DFT results

Calculations on RbNaO (space group P4/nmm) (at 300 K) with r2SCAN meta-GGA yield a lattice thermal conductivity along the a axis within a single 100 nm grain of 2.2 W/m·K, a lattice contribution to the thermal conductivity along b within one grain of size 100 nm of 2.2 W/m·K and a κ$_{L}$ along c in a single 100 nm grain of 0.93 W/m·K.
Calculations on Ta$_{2}$FeO$_{6}$ (space group P4$_{2}$/mnm, #136) (absolute temperature 600 K) with r2SCAN+U yield a lattice thermal conductivity along the a axis within a single 100 nm grain of 3.1 W/m·K, a lattice contribution to the thermal conductivity along b within one grain of size 100 nm of 3.1 W/m·K and a κ$_{L}$ along c in a single 100 nm grain of 2.5 W/m·K.
Calculations on CrBeDy$_{3}$S$_{7}$ (space group P6$_{3}$, #173) (absolute temperature 600 K) with r2SCAN meta-GGA yield a lattice thermal conductivity along the a axis within a single 100 nm grain of 0.73 W/m·K, a lattice contribution to the thermal conductivity along b within one grain of size 100 nm of 0.73 W/m·K and a κ$_{L}$ along c in a single 100 nm grain of 1.4 W/m·K.
With r2SCAN+U, we obtain for Mn$_{2}$CdO$_{4}$ (space group I4$_{1}$/amd, #141) (absolute temperature 300 K) a lattice thermal conductivity along the a axis within a single 100 nm grain of 7.8 W/m·K, a lattice contribution to the thermal conductivity along b within one grain of size 100 nm of 7.8 W/m·K and a κ$_{L}$ along c in a single 100 nm grain of 3.3 W/m·K.
Calculations on orthorhombic CrTmO$_{3}$ (absolute temperature 300 K) with r2SCAN+U yield a lattice thermal conductivity along the a axis within a single 100 nm grain of 5.0 W/m·K, a lattice contribution to the thermal conductivity along b within one grain of size 100 nm of 4.6 W/m·K and a κ$_{L}$ along c in a single 100 nm grain of 4.7 W/m·K.
With r2SCAN meta-GGA, we obtain for Ca2AlTiSi2O9F (space group P1) (at 300 K) a lattice thermal conductivity along the a axis within a single 100 nm grain of 3.5 W/m·K, a lattice contribution to the thermal conductivity along b within one grain of size 100 nm of 3.4 W/m·K and a κ$_{L}$ along c in a single 100 nm grain of 2.4 W/m·K.
With r2SCAN+rVV10, we obtain for AlInZnTe$_{4}$ (space group I-4, #82) (absolute temperature 600 K) a lattice thermal conductivity along the a axis within a single 100 nm grain of 1.4 W/m·K, a lattice contribution to the thermal conductivity along b within one grain of size 100 nm of 1.4 W/m·K and a κ$_{L}$ along c in a single 100 nm grain of 1.6 W/m·K.
Calculations on BiAlRhO6 (space group P-31c) (at 300 K) with r2SCAN meta-GGA yield a lattice thermal conductivity along the a axis within a single 100 nm grain of 6.7 W/m·K, a lattice contribution to the thermal conductivity along b within one grain of size 100 nm of 6.7 W/m·K and a κ$_{L}$ along c in a single 100 nm grain of 6.8 W/m·K.